Simulation summary

Q: What does r²SCAN ΔSCF on r²SCAN+rVV10 geometries give for a Hf atom (in C6H20Hf2N3O3; bonded to 2 O and 3 N) of the adsorbed product of the step Hf-O-H* + Hf(NMe2)4 → Hf-O-Hf(NMe2)3* + HNMe2 (earlier: HfCl4 binds at O-H and loses Cl as HCl, then H2O replaces the grafted group's Cl with OH, releasing HCl (three times)) on hydroxylated α-cristobalite SiO2(101) (single silanols, 4.9 OH/nm²) (surface concentration Γ = 0.61 nm⁻²) (remark: its lab check passed, but had no case like this; its calibration, in a metal, may not carry over; the product may have lower forms; less sure for a transition metal in a compound)?
A: The Hf 4f7/2 binding energy (referenced to the vacuum level of the adsorbate-free surface, calibrated to one measured line) is 20.74 eV.